First-principles data

monoclinic NaPSe₃ [C2/m, monoclinic] | HSE06 | a-axis length: 11.77 Å | b-axis lattice constant: 8.154 Å | cell parameter along the c axis: 6.898 Å | density: 3.516 g/cm³ | mean nearest-neighbour distance: 2.340 Å | angle between the a and c axes of the conventional cell: 123.9 degrees
monoclinic Ga₂AgSc₈ (110) surface [C2/m, monoclinic], 8.9 Å thin film | r2SCAN | work function φ: 3.2 eV
rhombohedral Co₆Ti₇ (101̄1) surface [R3̄m, rhombohedral], 12.5 Å thin film | r2SCAN | DOS within ~0.2 eV of EF: 1.165 states/eV per atom
monoclinic Sn₃Zr₂Se₁₀ [C2/m, monoclinic] | r2SCAN+rVV10+SOC | hole effective mass mh* harmonically averaged over directions: 0.474 m0
monoclinic Al₅NAs₄ (010) surface [Cm, monoclinic], 5.8 Å thin film | HISS | CBM depth below vacuum: 4.6 eV
tetragonal Zn₂SrP₂ [I4/mmm, tetragonal] | PBEsol | compression modulus: 64 GPa
monoclinic Ir₂Ca₃B (100) surface [C2/c, monoclinic], 9.0 Å thin film | r2SCAN+SOC (remark: doubtful: it includes the strain energy of another functional's geometry) | surface formation energy: 1.2 J/m2
trigonal Mg₈SrBa₃ [P3m1, trigonal] | rev-vdW-DF2 | DOS within ~0.4 eV of EF: 0.728 states/eV per atom